First-principles data

Task: estimate the r²SCAN+DMFT at 600 K with a fixed double counting result for RuVO4 (Pc, no. 7) (double counting: fixed, bands: r2scan, kelvin: 600).
Answer: relative change in resistivity for a tenfold reduction in the assumed scattering rate 54 %

Task: estimate the r²SCAN+U+rVV10 result for V2O5 (P21/m, no. 11) (no spin).
Answer: calculated band gap 1.86 eV
Measurements on V2O5 (Pmmn) find a band gap of 2.23 eV.